Computed values

Formula  Space group  System  Functional  Remark  Result
1T-IrTe2  -  wavelength: 633, thickness: 10  r2SCAN+D4, for the best-conducting or the mean polarisation  above a zero of ε1 at 1.95 eV that is too damped to count  energy ħω_pl of the lowest plasma resonance (highest-conductivity or mean polarisation) 8.71 eV
KZr5N6  P-3m1  -  anisotropic Eliashberg theory in r2SCAN  -  anisotropic Migdal–Eliashberg critical temperature Tc calculated with r²SCAN 13.9 K